cubic Hf3ZrMn4Rh4Ge4 (space group P-43m, cubic) | r²SCAN+rVV10 (remark: doubtful: it includes the strain energy of another functional's geometry) | ΔE_mix vs. F-43m ZrMnRhGe and F-43m HfMnRhGe: -0.200 meV/atom